Ru interstitial in a-ZrSiO4, total charge 0, sample mean over the set of cells
functional: r²SCAN+rVV10 on r²SCAN geometries
remark: not checked against measurements; a learned potential made the glass; an electronic state is unsure
barrier to migrate 10 Å from its lowest site: 2.02 eV

interstitial Mg solute atom in hydrogenated amorphous silicon carbonitride SiCN:H (21% H), total charge 0, sample mean over the set of cells
functional: DD-PBE0 on r²SCAN geometries
remark: not checked against measurements; the glass is a bond-switching model; the guest binds to a flaw of the glass in some cells; a lower path may be missing; the glass settles at the lowest site, which raises the barrier
barrier to migrate 10 Å from its lowest site: 2.70 eV

one excess Co atom in organosilicate low-k dielectric (SiCOH) with 1/4 of bridges as CH2, total charge +1, sample mean over the set of cells
functional: PBEsol on r²SCAN geometries
remark: not checked against measurements; the glass is a bond-switching model
barrier to migrate 10 Å from its lowest site: 0.84 eV

K interstitial in a-HfSiO4, total charge +1, sample mean over the set of cells
functional: PBEsol on r²SCAN geometries
remark: not checked against measurements; a learned potential made the glass; a lower path may be missing
barrier to migrate 10 Å from its lowest site: 2.50 eV

interstitial Y in Si-rich a-SiN:H (13 at.% H), total charge +1, sample mean over the set of cells
functional: PBEsol on r²SCAN geometries
remark: not checked against measurements; the glass is a bond-switching model
barrier to migrate 10 Å from its lowest site: 3.06 eV

an extra Rh atom in borophosphosilicate glass with three B and two P to 14 Si, charge +1, mean over cells
functional: r2SCAN meta-GGA
remark: not checked against measurements; the glass is a bond-switching model
barrier to migrate 10 Å from its lowest site: 1.50 eV

an extra Mo atom in amorphous SiOₓ with x = 1.5, charge 0, mean over cells
functional: PBEsol on r²SCAN geometries
remark: not checked against measurements; the glass is a bond-switching model; an electronic state is unsure
barrier to migrate 10 Å from its lowest site: 3.99 eV

Ni interstitial in a-Zr2Al2O7, total charge +2, sample mean over the set of cells
functional: PBEsol on r²SCAN geometries
remark: not checked against measurements; a learned potential made the glass; an electronic state is unsure
barrier to migrate 10 Å from its lowest site: 2.36 eV

Rh interstitial in a-La2Si2O7, total charge 0, sample mean over the set of cells
functional: HSE06 on r²SCAN geometries
remark: not checked against measurements; a learned potential made the glass
barrier to migrate 10 Å from its lowest site: 1.62 eV

Ir interstitial in a-La2Hf2O7, total charge +1, sample mean over the set of cells
functional: PBEsol on r²SCAN geometries
remark: not checked against measurements; a learned potential made the glass; a lower path may be missing
barrier to migrate 10 Å from its lowest site: 2.56 eV

an extra La atom in amorphous Al3O3N, charge +3, mean over cells
functional: PBEsol on r²SCAN geometries
remark: not checked against measurements; a learned potential made the glass
barrier to migrate 10 Å from its lowest site: 4.35 eV

an extra Ag atom in amorphous GeSe, charge +1, mean over cells
functional: PBEsol on r²SCAN geometries
remark: not checked against measurements; a learned potential made the glass
barrier to migrate 10 Å from its lowest site: 0.53 eV